Computed values

Ga6N2P3As (Cm, No. 8)
functional: r2SCAN
lattice constant a: 6.321 Å
cell length b: 10.97 Å
lattice parameter c: 6.329 Å
ρ_calc: 4.915 g/cm³
mean nearest-neighbour (NN) spacing: 2.133 Å
conventional-cell β: 109.1 degrees

Mg2Ti4CN (P-3m1)
functional: r2SCAN
lattice constant a: 3.074 Å
lattice parameter c: 14.70 Å

Sr2MnPt3Si4 (C222, No. 21)
functional: r2SCAN
lattice constant a: 6.020 Å
cell length b: 6.044 Å
lattice parameter c: 10.14 Å

La2CoPd3Ge4 (P4mm, No. 99), Ca_La defect (18-fold site), 1-in-8 replacement
functional: r2SCAN
lattice constant a: 4.326 Å
lattice parameter c: 9.928 Å
avg. dopant–NN distance (18 neighbors): 3.290 Å
relative variation of the volume per atom: -0.550 %

InGa3P3Sb (Pmm2, No. 25), Sn_Sb defect, 1-in-4 replacement
functional: r2SCAN
lattice constant a: 3.944 Å
cell length b: 8.193 Å
lattice parameter c: 5.770 Å
avg. dopant–NN distance (4 neighbors): 2.663 Å
relative variation of the volume per atom: -0.415 %

Pd5Sn2 (C2/c, No. 15), In_Sn defect, 1-in-8 replacement
functional: r2SCAN
lattice constant a: 8.691 Å
cell length b: 12.48 Å
lattice parameter c: 5.688 Å
avg. dopant–NN distance (10 neighbors): 2.791 Å
relative variation of the volume per atom: -0.389 %

ZnGa2Se4 (P-42m, No. 111), As_Se defect, 1-in-16 replacement
functional: HSE06
lattice constant a: 5.474 Å
lattice parameter c: 5.701 Å
avg. dopant–NN distance (3 neighbors): 2.444 Å
relative variation of the volume per atom: 0.605 %

CdHgZnS3 (Pmm2, No. 25), Au_Zn defect (site 2 of 2), 1-in-4 replacement
functional: r2SCAN
lattice constant a: 4.090 Å
cell length b: 12.25 Å
lattice parameter c: 5.668 Å
avg. dopant–NN distance (4 neighbors): 2.478 Å
relative variation of the volume per atom: 0.899 %

eulytine (Bi4Si3O12), Rh_Si defect, 1-in-6 replacement
functional: r2SCAN
lattice constant a: 10.36 Å
avg. dopant–NN distance (4 neighbors): 1.888 Å
relative variation of the volume per atom: 1.483 %

MoRu3Al2 (P4/mmm, No. 123)
functional: r2SCAN
lattice constant a: 3.001 Å
lattice parameter c: 9.162 Å

La2NiPtO6 (C2/m, No. 12), Bi_Ni defect, 1-in-4 replacement
functional: r2SCAN
remark: not the ground state
lattice constant a: 9.951 Å
cell length b: 5.600 Å
lattice parameter c: 5.747 Å
avg. dopant–NN distance (6 neighbors): 2.240 Å
relative variation of the volume per atom: 5.231 %

γ-InSe, Li_Se defect (site 1 of 2), 1-in-14 replacement
functional: r2SCAN+rVV10
lattice constant a: 3.973 Å
lattice parameter c: 25.30 Å
avg. dopant–NN distance (3 neighbors): 2.716 Å
relative variation of the volume per atom: -2.419 %

Sc2TeSe (P63/mmc, No. 194)
functional: r2SCAN
lattice constant a: 3.959 Å
lattice parameter c: 13.31 Å

TiAuZn2, film, in (110) orientation,, approximately 9 Å thick
functional: PBEsol
lattice constant a: 4.401 Å
cell length b: 6.224 Å
mean nearest-neighbour (NN) spacing: 2.631 Å
distance between the outermost atomic planes: 7.517 Å

FeSi2 (P4/mmm), Ru substituting for Fe, 1 in 8
functional: r2SCAN
lattice constant a: 2.707 Å
lattice parameter c: 5.117 Å
avg. dopant–NN distance (8 neighbors): 2.431 Å
relative variation of the volume per atom: 2.175 %

Pb4Sn3S5Se2 (Cm, No. 8), Ge_Sn defect (site 1 of 3), 1-in-9 replacement
functional: PBEsol
lattice constant a: 7.191 Å
cell length b: 4.156 Å
lattice parameter c: 23.87 Å
avg. dopant–NN distance (6 neighbors): 2.804 Å
relative variation of the volume per atom: -0.769 %

CrN (I4/mmm, No. 139)
functional: PBEsol
lattice constant a: 2.892 Å
lattice parameter c: 4.045 Å

Cr2Rh (Fd-3m, No. 227), Au_Rh defect, 1-in-8 replacement
functional: r2SCAN
lattice constant a: 6.650 Å
avg. dopant–NN distance (16 neighbors): 2.806 Å
relative variation of the volume per atom: 1.058 %

HfNbV2O8 (Cm, No. 8), Cr_V defect (6-fold site), 1-in-6 replacement
functional: r2SCAN
lattice constant a: 12.55 Å
cell length b: 3.862 Å
lattice parameter c: 6.639 Å
avg. dopant–NN distance (6 neighbors): 1.998 Å
relative variation of the volume per atom: -0.249 %

RaFAt (P4/nmm, No. 129), Cl_F defect, 1-in-8 replacement
functional: HSE06
lattice constant a: 4.872 Å
lattice parameter c: 8.672 Å
avg. dopant–NN distance (4 neighbors): 3.036 Å
relative variation of the volume per atom: 2.867 %

La2Ni3IrGe4 (Cmm2, No. 35)
functional: r2SCAN
lattice constant a: 5.998 Å
cell length b: 6.031 Å
lattice parameter c: 9.736 Å

scheelite-type KTcO4
functional: r2SCAN
lattice constant a: 5.648 Å
lattice parameter c: 12.58 Å
ρ_calc: 3.326 g/cm³
mean nearest-neighbour (NN) spacing: 1.889 Å
shortest interatomic distance: 1.712 Å
measured: a = 5.654 Å (scheelite, X-ray diffraction)

Si2Te2I (P-1, No. 2), Ge_Si defect (next to 1 Si and 3 Te), 1-in-12 replacement
functional: rVV10
lattice constant a: 6.972 Å
cell length b: 7.484 Å
lattice parameter c: 7.805 Å
avg. dopant–NN distance (4 neighbors): 2.595 Å
relative variation of the volume per atom: 0.392 %

Zr2Ti2C3 (C2/m)
functional: r2SCAN
lattice constant a: 10.86 Å
cell length b: 3.256 Å
lattice parameter c: 5.477 Å
ρ_calc: 5.563 g/cm³
mean nearest-neighbour (NN) spacing: 2.175 Å
conventional-cell β: 104.4 degrees